Simulation summary

GeSn₃Si₂N₈ (Pm) was studied in PBEsol, where its mean separation ⟨d⟩ between silicon and its 4 closest neighbors equals 1.770 Å and its mean separation ⟨d⟩ between tin and its 4 closest neighbors equals 2.014 Å.
A15 Nb3Sn (Pm-3n) was studied in LDA (remark: doubtful), where its electronic density of states near the Fermi level (within about 0.4 eV) equals 1.104 states/eV per atom.
A 2D slab of bismuth indium selenide (BiInSe₃) (R3m) (3-layer stack) was studied in LDA, where its effective mass of electrons equals 0.33 m0.
Within r2SCAN, SiGe (P1) is found to have a calculated max. energy gap near EF of 0.761 eV and a calculated ε(lowest unoccupied) − ε(highest occupied) of 0.761 eV. In the lab, Si0.5Ge0.5 (alloy, amorphous) shows an optical gap of 1.45 eV (film, hydrogenated a-Si,Ge:H, about 50 at.% Ge, glow discharge, Tauc plot).